Calculated properties

We ran LAK on r²SCAN geometries on a Zn atom (neighbours O at 1.97, 1.99 and 2.00 Å; H at 1.63 Å; nearest metal Zn at 2.71 Å; 1.63 Å from the defect) at an O vacancy holding two H (charge +1; as two H on metals; the missing O was bonded to 1 Ga and 3 Zn; nearest metals Zn at 1.8 Å, Zn at 1.9 Å, Zn at 2.6 Å, Ga at 3.1 Å and In at 3.4 Å) in InGaZnO4 (amorphous) (remark: a learned potential made the glass; the structure isn't a minimum in HSE06; the isotropic part lacks core polarization; this form is never the stable one in HSE06) and found that its Fermi contact term a_iso for ⁶⁷Zn is 32.6 MHz, its smallest-magnitude principal value of the ⁶⁷Zn hyperfine tensor is 29.3 MHz, its principal value of A(⁶⁷Zn) with the second-largest magnitude is 30.3 MHz and its principal value of A(⁶⁷Zn) with the largest magnitude is 38.3 MHz.